According to RPBE on rescaled r2SCAN geometries, F bound to the Al vacancy in TiAlN2 [I41/amd, tetragonal] (F next to 1 Al and 2 Ti and 4 N, one Ti atom moved from its own site to a site of Al) (remark: not checked against measurements; the lone vacancy reconstructs, with one Ti atom moved from its own site to a site of Al) has a binding energy E_b between the vacancy and the F interstitial (zero-point vibrations omitted, positive if binding is favourable) of 0.98 eV and an energy released when the vacancy captures an interstitial F atom (positive if exothermic, with r²SCAN zero-point correction) of 0.97 eV.